Task: estimate the PBEsol result for TiNbRu2 (space group P4/mmm).
Answer: lattice constant a 3.057 Å, lattice constant c 6.311 Å, density 9.657 g/cm³, mean distance to the nearest neighbour 2.651 Å and shortest distance between two atoms 2.625 Å

Task: estimate the HSE06 result for Ba3Sr3Pb2SO (space group I-42m).
Answer: calculated band gap 0.00 eV

Q: What does HSE06@PBE give for the (001) ruthenium(IV) sulfide surface (space group Pnnm) (19.8 Å thick film)?
A: The electron affinity is 4.49 eV.

Q: What does PBEsol give for the (111) bcc wolfram surface (4.6 Å thick film)?
A: The mean distance to the nearest neighbour is 2.485 Å, the distance between the film's outermost nuclei is 3.141 Å and the shortest distance between two atoms is 2.428 Å.

Task: estimate the LDA result for Sn2Ge2SeS2Te (space group Pm) (remark: doubtful: the gap is so narrow that the bands may be inverted).
Answer: hole mass (harmonic mean over directions) 0.268 m_e

Task: estimate the r2SCAN result for the (010) Hf3ZrN4 surface (space group C2/m) (4.8 Å thick film).
Answer: mean distance to the nearest neighbour 2.182 Å, distance between the film's outermost nuclei 3.092 Å and shortest distance between two atoms 2.149 Å

Task: estimate the PBE result for SiGe (space group Pmma).
Answer: lattice constant a 3.965 Å, lattice constant b 3.974 Å, lattice constant c 5.605 Å, density 3.788 g/cm³, mean distance to the nearest neighbour 2.410 Å and shortest distance between two atoms other than H 2.389 Å

Experiment gives InSb (zincblende, F-43m) an electron affinity of 4.59 eV (298 K).
Task: estimate the HSE06 result for the (10-10) wurtzite indium monoantimonide surface (4.0 Å thick film).
Answer: electron affinity 3.49 eV

Q: What does HSE06@PBE give for a sheet of 3R-WS2 (space group R3m) (3 layers) (remark: doubtful)?
A: The electron affinity is 3.57 eV.

Q: What does PET-OMat-S (machine-learned potential) give for RuFe2Co3 (space group P4/mmm)?
A: The volume is 11.8 Å³/atom.

Q: What does HSE06@PBE give for Sn2SeO3 (space group R-3m)?
A: The calculated band gap is 2.63 eV.

Q: What does PBE give for CoCuSi2 (space group Pmc21)?
A: The density of states within about 0.4 eV of the Fermi level is 0.311 states/eV per atom.

Q: What does LDA+U give for bismuth orthoniobate (space group I41/amd)?
A: The electron effective mass is 0.47 m_e.

Q: What does PBE give for the (11-20) TaNbN2 surface (space group P-6m2) (8.8 Å thick film) (remark: doubtful: it includes the strain energy of another functional's geometry)?
A: The surface energy is 2.98 J/m2.

Q: What does AM05 give for the (11-20) Cd4S3Se surface (space group P3m1) (4.2 Å thick film)?
A: The ionization potential is 6.11 eV.

Q: What does LDA give for Ba2Pt3O8 (space group R-3m)?
A: The shear modulus (Hill average) is 30.98 GPa, the Young's modulus (Hill average) is 85.97 GPa, the elastic constant C11 is 212.2 GPa, the elastic constant C12 is 115.5 GPa, the elastic constant C13 is 95.65 GPa and the elastic constant C33 is 143.9 GPa.